Zr6N5 (C2/m)
functional: phonons alone in r²SCAN, at 300 K
electron mean free path λ at 300 K (r2SCAN): 4.2 nm

antiperovskite La3PbC
functional: phonons alone in r²SCAN, at 300 K
electron mean free path λ at 300 K (r2SCAN): 2.8 nm

CaZnGe (P63/mmc)
functional: phonons alone in r²SCAN, at 300 K
electron mean free path λ at 300 K (r2SCAN): 7.0 nm

Hf3GeC2 (P63/mmc)
functional: phonons alone in r²SCAN, at 300 K
electron mean free path λ at 300 K (r2SCAN): 9.2 nm

Hf3AlB8 (P6/mmm)
functional: phonons alone in r²SCAN, at 300 K
electron mean free path λ at 300 K (r2SCAN): 22.0 nm

Zr5Pb3Sn (P63/mcm)
functional: phonons alone in r²SCAN, at 300 K
electron mean free path λ at 300 K (r2SCAN): 5.0 nm

Pt5InP (P4/mmm)
functional: phonons alone in r²SCAN, at 300 K
electron mean free path λ at 300 K (r2SCAN): 21.1 nm

Ta6W5Ir (C2/m)
functional: phonons alone in r²SCAN, at 300 K
electron mean free path λ at 300 K (r2SCAN): 18.2 nm

Ni3RhSi4 (Pm)
functional: phonons alone in r²SCAN, at 300 K
electron mean free path λ at 300 K (r2SCAN): 5.7 nm

Zr4BN3 (Pm-3m)
functional: phonons alone in r²SCAN, at 300 K
electron mean free path λ at 300 K (r2SCAN): 6.2 nm

Hf2Ge (I4/mcm)
functional: phonons alone in r²SCAN, at 300 K
electron mean free path λ at 300 K (r2SCAN): 9.6 nm

ZrTa2C3 (P-3m1)
functional: phonons alone in r²SCAN, at 300 K
electron mean free path λ at 300 K (r2SCAN): 5.3 nm

La2CuGa (Amm2)
functional: phonons alone in r²SCAN, at 300 K
electron mean free path λ at 300 K (r2SCAN): 4.0 nm

WNiB2 (Pnma)
functional: phonons alone in r²SCAN, at 300 K
electron mean free path λ at 300 K (r2SCAN): 8.5 nm

Mo4N3 (Imm2)
functional: phonons alone in r²SCAN, at 300 K
electron mean free path λ at 300 K (r2SCAN): 2.8 nm

hafnium tin carbide MAX phase (P63/mmc)
functional: phonons alone in r²SCAN, at 300 K
electron mean free path λ at 300 K (r2SCAN): 9.6 nm